Nb3CrC2N2 (P3m1) (spins alternating (0001) planes) was studied in r2SCAN (remark: doubtful: it includes the strain energy of another functional's geometry), where its E − E(FM start) equals -1.60 meV per Cr atom. Within revTPSS, CrLiCs₂H₆ (P3̄m1, #164) (spins antiparallel between neighbouring (101̄1) planes) (remark: doubtful: it includes the strain energy of another functional's geometry) is found to have an E − E(FM start) of -4.06 meV per Cr atom. Within PBEsol+U, trirutile Cr₂TeO₆ (spin-paired calculation) (remark: doubtful: it includes the strain energy of another functional's geometry) is found to have an E − E(FM start) of 2201 meV per Cr atom. CrAgBaTe₃ (P2₁/m, #11) (spin-paired calculation) was studied in rSCAN (remark: doubtful: it includes the strain energy of another functional's geometry), where its E − E(FM start) equals 2393 meV per Cr atom. Within LDA, CrW₂Te₄Se₂ (P3m1, #156) (spin-paired calculation) (remark: doubtful: it includes the strain energy of another functional's geometry) is found to have an E − E(FM start) of -384.6 meV per Cr atom. Within HSE06, CrIBr2 (C2) (spins alternating (100) planes) (remark: doubtful: it includes the strain energy of another functional's geometry) is found to have an E − E(FM start) of 14.20 meV per Cr atom. Within SOGGA, CrBaF₆ (R3̄m, #166) (spin-paired calculation) (remark: doubtful: it includes the strain energy of another functional's geometry) is found to have an E − E(FM start) of 933.0 meV per Cr atom. Within r2SCAN, GaCrBr₂F (P4/mmm, #123) (spins antiparallel between neighbouring (110) planes) (remark: doubtful: it includes the strain energy of another functional's geometry) is found to have an E − E(FM start) of 76.38 meV per Cr atom. TaCrSr₂O₆ (P4/mbm, #127) (spin-paired calculation) was studied in WC (remark: doubtful: it includes the strain energy of another functional's geometry), where its E − E(FM start) equals 731.8 meV per Cr atom. Within AM05, CrAg₂Se₂F (Pmmn, #59) (spin-paired calculation) (remark: doubtful: it includes the strain energy of another functional's geometry) is found to have an E − E(FM start) of 846.3 meV per Cr atom. Within r2SCAN, AuPd₃Cr (C2/c, #15) (spin-paired calculation) (remark: doubtful: it includes the strain energy of another functional's geometry) is found to have an E − E(FM start) of 1467 meV per Cr atom. Within vdW-DF-cx, CrLaO₄ (I4₁/a, #88) (spin-paired calculation) (remark: doubtful: it includes the strain energy of another functional's geometry) is found to have an E − E(FM start) of 157.9 meV per Cr atom.